HSE06 hybrid DFT run on monoclinic HfO2, oxygen-site nitrogen next to oxygen-site nitrogen, on the O site with 3 Hf neighbours at a mean 2.08 Å and the O site with 3 Hf neighbours at a mean 2.08 Å, net spin 1 μB at charge +3 and 2 μB at charge +2, in a metastable form at charge +3 (remark: it has rearranged away from the named sites; the spin is unsure; such values missed their lab check) finished: Franck–Condon relaxation energy in charge state +3 after a vertical transition from charge state +2 = 1.31 eV, Huang–Rhys S of the final charge state +3 after a vertical transition at the geometry of charge state +2 = 33, accepting-mode phonon energy ħΩ for charge state +3, along the +3/+2 configuration coordinate = 34 meV, Franck–Condon relaxation energy in charge state +2 after a vertical transition from charge state +3 = 1.37 eV, Huang–Rhys S of the final charge state +2 after a vertical transition at the geometry of charge state +3 = 35, accepting-mode phonon energy ħΩ for charge state +2, along the +3/+2 configuration coordinate = 35 meV
B3LYP-D4/C-PCM run on aqueous cleavage of the Si-Si bond of SiH2(NH2)-SiH3 (a cluster model of silicon-rich nitride) by water, 3 further explicit waters, in pure water, associative path (remark: this method missed its lab check) finished: ΔG at 25 °C from the lower to the upper of the two points defining the ωB97M-V barrier = 68.3 kJ mol⁻¹
r²SCAN+rVV10 run on orthorhombic Sb2Se3, antimony-site tin, on the 4c site with 5 Se neighbours at a mean 2.84 Å (remark: this charge state isn't settled) finished: closest tin–selenium distance, charge state +1 = 2.54 Å, off-center displacement of Sn (charge state +1) = 0.53 Å
PBEsol ΔSCF on r²SCAN+rVV10 geometries run on Si(100)-(2×1) with every dimer capped by one OH and one H, the OH groups aligned on one side of the row, O atom (in a molecule with no bond to the surface; bonded to C; accepting 2 H bonds from O) of intact adsorbed acetone, coverage 0.85 per nm² (remark: the surface is metastable, as it has a lower form; at best metastable, as a reacted form is lower; less sure, as electrons probably drifted into a level that the hole pulls down; a charge-transfer final state, so the main line may lie higher) finished: O 1s core-level binding energy (CLBE, from the surface's pre-adsorption vacuum level, aligned to one measured peak) = 537.18 eV